Computed values

We ran DFT-r2SCAN on an interstitial Fe atom in molybdenum mononitride (space group Pnma) (remark: not checked against measurements; the perfect host can distort, which makes this less sure) and found that its E_sol(Fe) vs. bulk Fe is 4.36 eV.
When the reaction H(g) + SiH3* → SiH2* + H2(g) (abstraction by a radical) at a surface C atom on otherwise hydrogen-terminated diamond(111) (neighbouring C site occupied by H, cell area 0.88 nm²) is calculated with rev-vdW-DF2//r²SCAN+rVV10 (remark: not checked against measurements), the E_ads before reaction (negative = bound) is -0.13 eV, the ΔE_rxn from the separated reactants to the separated products is -0.91 eV, the reaction energy excluding product desorption (separated reactants to adsorbed products) is -0.96 eV and the E_des (product) is 0.05 eV.